First-principles data

According to AMSET (on r2SCAN's bands), PbFCl-type LaSeF (#129) (wavelength: 193, thickness: 2000, diameter: 50, bias: 3, gap: HSE06, bands: semilocal) has a mobility of electrons in the photodiode of 31.6 cm²/(V s) and a mobility of holes in the photodiode of 14.4 cm²/(V s). At the AMSET (on HSE06's bands) level, Hg2Cd3SeS4 (#119) shows a mobility of electrons in the photodiode of 336.0 cm²/(V s) and a mobility of holes in the photodiode of 11.5 cm²/(V s). At the AMSET (on HSE06's bands) level, CuHg2AlS4 (#82) shows a mobility of electrons in the photodiode of 176.0 cm²/(V s) and a mobility of holes in the photodiode of 11.4 cm²/(V s). According to AMSET (on HSE06's bands), Zn2Si2SbAs3 (#5) has a mobility of electrons in the photodiode of 1503.6 cm²/(V s) and a mobility of holes in the photodiode of 609.8 cm²/(V s).